Simulation summary

Q: What does PBE give for a (001) slab of Ruddlesden-Popper Sr2MnO4 (film thickness 12.5 Å) (remark: not the ground state; doubtful)?
A: The D(E) averaged from about 0.2 eV below to about 0.2 eV above EF is 0.080 states/eV per atom and the spin polarisation near the Fermi level is 99.86 %.

Q: What does r2SCAN+rVV10 give for Heusler VCo2Sn?
A: The D(E) averaged from about 0.4 eV below to about 0.4 eV above EF is 0.634 states/eV per atom, the spin polarisation near the Fermi level is 98.45 % and the maximum atom-resolved spin moment is 1.165 Bohr magnetons.